Calculated properties

compound  symmetry  method  volume per atom [Å³/atom]
RuAl₇  P4/mmm  r2SCAN meta-GGA  15.0